Simulation summary

According to HSE06, Ni3Sb in Pm-3m (remark: doubtful: it includes the strain energy of another functional's geometry) has a ΔEf of -0.17 eV per atom. When Ni3Sb (δ, Pmmn) is measured, the formation enthalpy is -75.3 kJ/mol.

According to r2SCAN+D3(BJ), MgOsO4 in Cmmm has a ΔEf of -1.75 eV per atom.

According to PET-OMat-S (machine-learned potential), TaVSn2Se8 in P-1 (remark: doubtful: it includes the strain energy of another functional's geometry) has a ΔEf of -0.49 eV per atom.

At the r2SCAN+D3(BJ)-ATM level, V3AsN in Cmcm shows a ΔEf of -0.88 eV per atom.

According to r2SCAN+D3(BJ)-ATM+SOC, BaGaSbF in P4/nmm has a ΔEf of -1.93 eV per atom.

At the SCAN+rVV10 level, Sr₃Sn₅ in Cmcm (remark: doubtful: it includes the strain energy of another functional's geometry) shows a ΔEf of -0.68 eV per atom.

At the SevenNet-l3i5 (machine-learned potential) level, Ti₂RuNiSb₂ in I4̄2d shows a ΔEf of -0.62 eV per atom.

At the TM level, Au₂GeO₃ in Cc (remark: doubtful: it includes the strain energy of another functional's geometry) shows a ΔEf of -0.59 eV per atom.

According to MACE-MPA-0+D3(BJ) (machine-learned potential), alpha-cristobalite GeO₂ in P4₁2₁2 has a ΔEf of -1.81 eV per atom. Experiment gives GeO2 (phase not stated) a formation enthalpy of -580 kJ/mol, or -2.004 eV/atom (298 K).

According to r2SCAN+SOC, Na2Pb2S3 in C2/m (remark: doubtful: it includes the strain energy of another functional's geometry) has a ΔEf of -0.86 eV per atom.

At the PBEsol level, Sc₄Rh₈TlInAl₂ in I4/mmm shows a ΔEf of -0.90 eV per atom.

At the PBEsol level, MgCd₃AsSe₂I in P1 shows a ΔEf of -0.56 eV per atom.

At the WC level, SrMg5Te6 in C2/m (remark: doubtful: it includes the strain energy of another functional's geometry) shows a ΔEf of -1.01 eV per atom.

According to MS-PBEl, ThNiSi in I41md (remark: doubtful: it includes the strain energy of another functional's geometry) has a ΔEf of -0.74 eV per atom.

At the LDA level, Hf₃Co₂Ga₄ in P6̄ shows a ΔEf of -0.64 eV per atom.

At the PBEsol level, MgYAu₂ in P4/mmm shows a ΔEf of -0.75 eV per atom.

According to LDA, LaScIn in P4/nmm (remark: doubtful: it includes the strain energy of another functional's geometry) has a ΔEf of -0.36 eV per atom.

At the rev-vdW-DF2 level, Hg₆As₃PCl₄ in P1 shows a ΔEf of -0.31 eV per atom.

At the PET-MAD-S 1.6 (machine-learned potential) level, a free-standing 2D crystal of ZrReS₄ in C2/m (1 ML) (remark: doubtful: it includes the strain energy of another functional's geometry) shows a ΔEf of -1.04 eV per atom.

At the LDA level, Sc3In2Al3N8 in P3m1 (remark: doubtful: it includes the strain energy of another functional's geometry) shows a ΔEf of -1.34 eV per atom.

At the TM level, RhPd in P-3m1 (remark: doubtful: it includes the strain energy of another functional's geometry) shows a ΔEf of 0.08 eV per atom.

According to HSE06, MgIrP in Pnma (remark: doubtful: it includes the strain energy of another functional's geometry) has a ΔEf of -0.74 eV per atom.

According to PET-OMat-S (machine-learned potential), Cs₄CrSe₃S in Cm has a ΔEf of -0.99 eV per atom.

According to r2SCAN+rVV10, YScInN3 in P4/nmm has a ΔEf of -1.39 eV per atom.